{"formula": "amorphous InGaZnO4", "case": "Zn atom (neighbours O at 2.04, 2.07, 2.08 and 2.11 Å; H at 1.71 Å; nearest metal Zn at 2.66 Å; 1.71 Å from the defect) at interstitial H (charge -1; as H on metal; nearest metals Zn at 1.7 Å, In at 1.9 Å, Zn at 2.4 Å, In at 3.1 Å and Ga at 3.5 Å)", "xc": "HSE06 on r2SCAN geometries", "remark": "such values missed their lab check; a learned potential made the glass; usually not the lowest form at this charge", "⁶⁷Zn quadrupole coupling C_Q (eQV_zz/h) [MHz]": 15.3, "asymmetry η_Q of the quadrupole coupling tensor": 0.25}